Calculations on cubic SiC (3C, F-43m) with 6.25% of the silicon atoms replaced by vanadium (3.0×10²¹ cm⁻³) (periodic doping, neutral charge state, lattice vectors held at pristine r2SCAN values, -42m symmetry at the dopant, SOC off) with LAK on r2SCAN geometries (remark: not checked against measurements; another form is close in energy, and other methods may prefer it; one dopant per cell can't show mixed charge states) yield a number of itinerant carriers in the host bands per dopant of 0.00.

Calculations on Al-doped GaP (F-43m, 7.7×10²⁰ cm⁻³, 3.12% of Ga sites substituted) (periodically doped with neutral impurities, r2SCAN cell parameters from before doping, excluding SOC) with r2SCAN (remark: not checked against measurements) yield a number of itinerant carriers in the host bands per dopant of 0.00.

With TASK on r2SCAN+rVV10 geometries, we obtain for 2H-phase WS2 (P63/mmc) with 1% Te-for-S substitution (dopant concentration 3.7×10²⁰ cm⁻³) (layered crystal in bulk form, neutral dopant superlattice, r2SCAN+rVV10 cell parameters of the undoped host, SOC excluded) (remark: not checked against measurements) a number of itinerant carriers in the host bands per dopant of 0.00.

Calculations on Fd-3m diamond doped to a level of 5.5×10²¹/cm³ by replacing 3.12% of its C with Ge (periodically doped with neutral impurities, r2SCAN cell parameters from before doping, excluding SOC) with r2SCAN (remark: not checked against measurements) yield a number of itinerant carriers in the host bands per dopant of 0.00.

With r2SCAN, we obtain for MgZnO2 (Pmc21) with Ge on 12.5% of the Zn sites (2.6×10²¹ cm⁻³) (ordered alloy, periodic array of neutral dopants, at the undoped r2SCAN lattice, site symmetry m, no spin-orbit coupling) (remark: not checked against measurements; the host is distorted throughout the cell; another form is close in energy, and other methods may prefer it; one dopant per cell can't show mixed charge states) a number of itinerant carriers in the host bands per dopant of 0.00.

With r2SCAN, we obtain for C_B-doped cubic BN (F-43m) at 1.56% B-site occupancy (1.3×10^21 cm^-3) (periodic doping, neutral charge state, lattice vectors held at pristine r2SCAN values, 3m symmetry at the dopant, SOC off) (remark: not checked against measurements; one dopant per cell can't show mixed charge states) a number of itinerant carriers in the host bands per dopant of 0.00.

Calculations on rutile GeO2 (P42/mnm) with Ce on 4.17% of the Ge sites (1.5×10²¹ cm⁻³) (periodic array of neutral dopants, at the undoped r2SCAN lattice, site symmetry mmm, no spin-orbit coupling) with HSE06 on r2SCAN geometries (remark: not checked against measurements; another form is close in energy, and other methods may prefer it) yield a number of itinerant carriers in the host bands per dopant of 0.00 and a calculated gap between occupied and unoccupied bands of the doped supercell at the sampled k-points of 3.981 eV.

With HSE06 on r2SCAN geometries, we obtain for Si_Ti-doped cubic SrTiO3 (Pm-3m) at 6.25% Ti-site occupancy (1.0×10^21 cm^-3) (periodically doped with neutral impurities, r2SCAN cell parameters from before doping, excluding SOC) (remark: not checked against measurements) a number of itinerant carriers in the host bands per dopant of 0.00, a calculated EC − EV of the undoped host of 3.306 eV and a calculated gap between occupied and unoccupied bands of the doped supercell at the sampled k-points of 3.264 eV.

With r2SCAN, we obtain for InP (F-43m) with F on 3.12% of the P sites (6.1×10²⁰ cm⁻³) (periodic array of neutral dopants, at the undoped r2SCAN+rVV10 lattice, site symmetry mm2, no spin-orbit coupling) (remark: not checked against measurements; another form is close in energy, and other methods may prefer it; one dopant per cell can't show mixed charge states) a number of itinerant carriers in the host bands per dopant of 0.00.

Calculations on HfS2 (P-3m1) with 4.17% V substitution for Hf (6.2×10²⁰ cm⁻³) (layered crystal in bulk form, neutral dopant superlattice, r2SCAN+rVV10 cell parameters of the undoped host, SOC excluded) with r2SCAN on r2SCAN+rVV10 geometries (remark: not checked against measurements; one dopant per cell can't show mixed charge states) yield a number of itinerant carriers in the host bands per dopant of 0.00.

With TASK on r2SCAN+rVV10 geometries, we obtain for 2H-phase MoSe2 (P63/mmc) with 1% F-for-Se substitution (dopant concentration 3.2×10²⁰ cm⁻³) (bulk layered, fixed cell of the undoped crystal (r2SCAN+rVV10), periodic neutral dopants, mirror-only m site, SOC excluded) (remark: not checked against measurements; another form is close in energy, and other methods may prefer it; one dopant per cell can't show mixed charge states) a number of itinerant carriers in the host bands per dopant of 0.00.

Calculations on Zn2SnO4 (P4122) with Zr at 1.5×10²¹ cm⁻³ on 12.5% of Sn sites (periodically doped with neutral impurities, r2SCAN cell parameters from before doping, excluding SOC) with r2SCAN (remark: not checked against measurements) yield a number of itinerant carriers in the host bands per dopant of 0.00.

With TASK on r2SCAN geometries, we obtain for β-Ga2O3 (C2/m) with Bi on 8.33% of the Ga sites (3.2×10²¹ cm⁻³) (periodic array of neutral dopants, site beside 6 O, at the undoped r2SCAN lattice, no spin-orbit coupling) (remark: not checked against measurements; one dopant per cell can't show mixed charge states) a number of itinerant carriers in the host bands per dopant of 0.00.

With TASK on r2SCAN geometries, we obtain for P-doped GaAs (F-43m, 6.9×10²⁰ cm⁻³, 3.12% of As sites substituted) (periodically doped with neutral impurities, r2SCAN cell parameters from before doping, excluding SOC) (remark: not checked against measurements) a number of itinerant carriers in the host bands per dopant of 0.00.

Calculations on anatase TiO2 (I41/amd) with Sn at 6.25% of the Ti positions and a dopant density of 1.8 × 10²¹ /cm³ (periodically doped with neutral impurities, r2SCAN cell parameters from before doping, excluding SOC) with r2SCAN (remark: not checked against measurements) yield a number of itinerant carriers in the host bands per dopant of 0.00.

With LAK on r2SCAN geometries, we obtain for heavily titanium-doped 3C-SiC (F-43m, doping concentration 1.5×10²¹ cm⁻³, 3.12% C-site substitution) (periodic doping, neutral charge state, lattice vectors held at pristine r2SCAN values, 3m symmetry at the dopant, SOC off) (remark: not checked against measurements) a number of itinerant carriers in the host bands per dopant of 0.00.